Computed values

Crystal  Symmetry  Case  Functional  Remark  Distance from the Cd atom to its nearest neighbour, F (charge +1) [Å]  Displacement of the Cd atom from the lattice site (charge +1) [Å]  Distance from the Cd atom to its nearest neighbour, F (charge 0) [Å]  Displacement of the Cd atom from the lattice site (charge 0) [Å]  Distance from the Cd atom to its nearest neighbour, F (charge -1) [Å]  Displacement of the Cd atom from the lattice site (charge -1) [Å]
α-AlF3  R-3c  Cd on Al's site  DD-RSH-CAM  this charge state isn't settled  1.95  0.01  1.94  0.01  2.10  0.00